DFT results

* In4IrLa (#51), (001) surface plane, 7.4 Å thick film: r2SCAN surface energy per unit area 0.95 J m-2
* double perovskite BiLuSr2O6, (010) surface plane, 11.9 Å thick film: HSE12s+SOC (remark: doubtful: it includes the strain energy of another functional's geometry) surface energy per unit area 1.23 J m-2
* CdHgTe2 (P3m1), (11-20) surface, 11.5 Å film: r2SCAN surface energy per unit area 0.17 J m-2
* PtAgCu5Al (R3m), (11-20) surface, 10.4 Å film: vdW-DF-C09 (remark: doubtful: it includes the strain energy of another functional's geometry) surface energy per unit area 1.89 J m-2
* PtPdGe (#119), (100) surface plane, 4.0 Å thick film: HSE06 (remark: doubtful: it includes the strain energy of another functional's geometry) surface energy per unit area 1.25 J m-2
* SrPb4Se5 (Immm), (010) surface, 12.2 Å film: SCAN+rVV10 (remark: doubtful: it includes the strain energy of another functional's geometry) surface energy per unit area 0.34 J m-2
* NpO2 (Fm-3m), (110) surface, 9.4 Å film: PBEsol surface energy per unit area 1.34 J m-2
* GaCu2NiSc4 (#166), (11-20) surface plane, 6.8 Å thick film: r2SCAN surface energy per unit area 1.42 J m-2